According to PET-MAD-S 1.6 (machine-learned potential), La8SiGe7 (Cm) has an energy of formation of -0.91 eV/atom. According to LDA, CaPdMnGe2 (I-4m2) (remark: doubtful: it includes the strain energy of another functional's geometry) has an energy of formation of -0.47 eV/atom. According to HSE06, YPd2Au8 (C2/m) (remark: doubtful: it includes the strain energy of another functional's geometry) has an energy of formation of -0.33 eV/atom. According to TM, HfZr2S2Te3Se (Cm) (remark: doubtful: it includes the strain energy of another functional's geometry) has an energy of formation of -1.21 eV/atom. According to BLYP, SnSi4Ge4C (Cm) (remark: doubtful: it includes the strain energy of another functional's geometry) has an energy of formation of 0.28 eV/atom. At the HSE06 level, Zr2PtGa2 (P4/mbm) (remark: doubtful: it includes the strain energy of another functional's geometry) shows an energy of formation of -0.97 eV/atom. According to MS-PBEl, vanadium nickel silicide (VNi2Si3) (P-4m2) (remark: doubtful: it includes the strain energy of another functional's geometry) has an energy of formation of -0.29 eV/atom. At the HSE06 level, rubidium potassium calcium hydride (RbKCaH4) (I4mm) shows an energy of formation of -0.36 eV/atom. According to r2SCAN, the Sc-Ti-Zn compound ScTi2Zn6 (P6/mmm) has an energy of formation of -0.27 eV/atom. According to rVV10, Zr4I4Br3Cl (P1) has an energy of formation of -1.39 eV/atom. At the LDA level, CoNiInSb (P21) (remark: doubtful: it includes the strain energy of another functional's geometry) shows an energy of formation of 0.00 eV/atom. According to MS-B86bl, the Y-Co-Ga compound Y2Co2Ga (C2/c) (remark: doubtful: it includes the strain energy of another functional's geometry) has an energy of formation of -0.38 eV/atom. At the PBEsol level, cesium lithium bromide (CsLiBr2) (Immm) shows an energy of formation of -1.79 eV/atom. According to SevenNet-0 (machine-learned potential), Mg2Cd3STe4 (Imm2) has an energy of formation of -0.71 eV/atom. At the SCAN level, cesium zinc silver sulfide (CsZnAgS2) (Cmme) (remark: doubtful: it includes the strain energy of another functional's geometry) shows an energy of formation of -0.94 eV/atom. At the r²SCAN+rVV10 level, a two-dimensional crystal of platinum indium fluoride (PtInF6) (C2/m) (1L) shows an energy of formation of -1.88 eV/atom. According to LDA, the Cs-K-Cd-Pb compound CsKCdPb (Ama2) (remark: doubtful: it includes the strain energy of another functional's geometry) has an energy of formation of -0.17 eV/atom. According to r2SCAN, the Ti-Ru-Sn compound Ti3Ru2Sn3 (P-62m) has an energy of formation of -0.42 eV/atom. At the r2SCAN level, yttrium scandium indium nitride (Y3ScIn2N6) (Pmmm) shows an energy of formation of -1.33 eV/atom. According to PBEsol, Ti2CrCN2 (I4mm) (remark: not the ground state) has an energy of formation of -1.16 eV/atom. At the HSE06 level, Fe2PtNi (I-4m2) (remark: doubtful: it includes the strain energy of another functional's geometry) shows an energy of formation of -0.29 eV/atom. At the LAK level, Zr5CdPb3 (P63/mcm) (remark: doubtful: it includes the strain energy of another functional's geometry) shows an energy of formation of -0.16 eV/atom. According to TM, NbV2S6 (P-31m) (remark: doubtful: it includes the strain energy of another functional's geometry) has an energy of formation of -1.01 eV/atom. At the SevenNet-0 (machine-learned potential) level, Ca2HfBiO6 (C2/m) shows an energy of formation of -2.59 eV/atom.